First-principles data

1. MoHCp(CO) adsorbed on Mo(110): RPBE//rev-vdW-DF2 (remark: the same calculation in rev-vdW-DF2 missed its lab check) E_form using solid Mo and CH4, H2O and H2 gases as references 6.05 eV
2. Ta(CH3)Br4 on Al-terminated Al3Ta(110): optB88-vdW//rev-vdW-DF2 (remark: the same calculation in rev-vdW-DF2 missed its lab check) E_form using solid Ta and HBr, CH4 and H2 gases as references -4.80 eV
3. an N vacancy near the interface of Si3N4 on the polar faces of Al0.25Ga0.75N, 1.8 Å into the amorphous Si3N4 from interface 2, the N face, (000-1), of Al0.25Ga0.75N against Si3N4, at a site bonded to 3 Si, Fermi level at the VBM of Al0.25Ga0.75N, against N2 molecules: r2SCAN meta-GGA (remark: one site in one model; the carrier is trapped on other atoms nearby; not checked against measurements) defect formation energy in charge state 0 3.71 eV
4. interstitial C near the interface of SiO2 on the polar faces of 4H-SiC, 6.1 Å into the 4H-SiC from interface 2, the C face, (000-1), of 4H-SiC against SiO2, bonded to 1 C + 2 Si at charge +2, bonded to 4 Si at charge -2, Fermi level at the VBM of 4H-SiC, against graphite: r2SCAN meta-GGA (remark: one site in one model; a lower state of another sort isn't counted; not checked against measurements) defect formation energy in charge state +2 4.60 eV
5. fluorine substituting for oxygen in amorphous InGaZnO4, at an O site originally bonded to Zn at 1.91 Å, In at 2.09 Å, In at 2.18 Å, In at 2.27 Å, Fermi level at the conduction band minimum, against ½F2 and ½O2: HSE06 (relaxed in HSE06) (remark: a learned potential made the glass; not checked against measurements; one site in one model) formation energy in charge state +1 -0.39 eV, formation energy in charge state -1 0.37 eV
6. CNH2 on Al-terminated RuAl(100): rev-vdW-DF2 (remark: this method missed its lab check) formation energy w.r.t. CH4(g) + NH3(g) + H2(g) 2.22 eV
7. CH3C(CH2)CH2 on the (10-15) surface of ruthenium: RPBE//rev-vdW-DF2 (remark: the same calculation in rev-vdW-DF2 missed its lab check) ΔE_form (ref. CH4(g) and H2(g)) 2.99 eV
8. CCHCHCHC on the (111) surface of copper: rev-vdW-DF2 (remark: this method missed its lab check) ΔE_form (ref. CH4(g) and H2(g)) 7.57 eV